When the S_N–H_i pair in gallium nitride is calculated with DFT-r2SCAN, the binding energy of the complex ((S_N–H_i)^{+2} formed from S_N^{+1} + H_i^{+1}, energy cost of separating the pair) is -0.47 eV and the binding energy of the complex ((S_N–H_i)^{0} formed from S_N^{+1} + H_i^{-1}, energy cost of separating the pair) is 0.79 eV. When C on O's site next to interstitial F in monoclinic HfO2 (P21/c) is calculated with DFT-HSE06 (remark: C_O–F_i(+5) can rearrange into a lower defect; C_O–F_i(+5) may not be converged; C_O–F_i can rearrange into a lower defect; the host may rearrange around C_O(+6); C_O(+6) may not be converged; F_i can rearrange into a lower defect), the binding energy of the complex ((C_O–F_i)^{+5} formed from C_O^{+6} + F_i^{-1}, energy cost of separating the pair) is 1.51 eV.